DFT results

## YPdAu4 (R3m)
DFT-r2SCAN results
shear modulus: 31.8 GPa
Young's modulus: 88.3 GPa
Poisson ratio: 0.39
density: 14.4 g/cm³
hydrostatic bulk modulus: 133 GPa
universal anisotropy index: 1.8

## Ca5P4 (Cmce, orthorhombic)
DFT-r2SCAN results
shear modulus: 34.6 GPa
Young's modulus: 86.0 GPa
Poisson ratio: 0.24
density: 2.56 g/cm³
hydrostatic bulk modulus: 55.4 GPa
universal anisotropy index: 0.41

## Pd3Bi (Pmma)
DFT-r2SCAN results
shear modulus: 30.3 GPa
Young's modulus: 84.6 GPa
Poisson ratio: 0.40
density: 12.7 g/cm³
hydrostatic bulk modulus: 138 GPa
universal anisotropy index: 0.19

## cobalt(II) tetrachloroaluminate (C2/c, monoclinic)
r²SCAN+U+rVV10 results
shear modulus: 7.5 GPa
Young's modulus: 18.9 GPa
Poisson ratio: 0.25
density: 2.42 g/cm³
hydrostatic bulk modulus: 11.6 GPa
universal anisotropy index: 2.0

## TiAl10Ba3O20 (C2/m, monoclinic)
DFT-r2SCAN results
shear modulus: 71.2 GPa
Young's modulus: 181 GPa
Poisson ratio: 0.27
density: 4.14 g/cm³
hydrostatic bulk modulus: 133 GPa
universal anisotropy index: 0.22

## GdCsS2 (P6_3/mmc, hexagonal)
r²SCAN+rVV10 results
shear modulus: 26.9 GPa
Young's modulus: 67.6 GPa
Poisson ratio: 0.25
density: 5.03 g/cm³
hydrostatic bulk modulus: 45.9 GPa
universal anisotropy index: 0.03

## Zn4Ag3Cu (P4/mmm, tetragonal)
DFT-r2SCAN results
shear modulus: 29.6 GPa
Young's modulus: 81.8 GPa
Poisson ratio: 0.38
density: 9.13 g/cm³
hydrostatic bulk modulus: 112 GPa
universal anisotropy index: 8.7

## Ga3Ni12Si (P4/mmm, tetragonal)
DFT-r2SCAN results
shear modulus: 98.7 GPa
Young's modulus: 256 GPa
Poisson ratio: 0.30
density: 8.96 g/cm³
hydrostatic bulk modulus: 211 GPa
universal anisotropy index: 0.83

## AgAs2 (P2_1/c, monoclinic)
DFT-r2SCAN results
shear modulus: 22.4 GPa
Young's modulus: 59.3 GPa
Poisson ratio: 0.32
density: 6.24 g/cm³
hydrostatic bulk modulus: 55.4 GPa
universal anisotropy index: 1.1

## zeta-vanadium pentoxide (C2/m, monoclinic)
DFT-r2SCAN results
shear modulus: 37.3 GPa
Young's modulus: 93.6 GPa
Poisson ratio: 0.25
density: 3.46 g/cm³
hydrostatic bulk modulus: 48.9 GPa
universal anisotropy index: 2.0
observed: V2O5 (Pmmn): density 3.357 g/cm³, bulk modulus 50 GPa

## Al5CuPd4 (P4/mmm, tetragonal)
DFT-r2SCAN results
shear modulus: 60.9 GPa
Young's modulus: 163 GPa
Poisson ratio: 0.33
density: 7.42 g/cm³
hydrostatic bulk modulus: 164 GPa
universal anisotropy index: 1.6

## chromium oxybromide (Pmmn, orthorhombic)
r²SCAN+U+rVV10 results
shear modulus: 33.5 GPa
Young's modulus: 81.8 GPa
Poisson ratio: 0.22
density: 4.71 g/cm³
hydrostatic bulk modulus: 33.8 GPa
universal anisotropy index: 5.3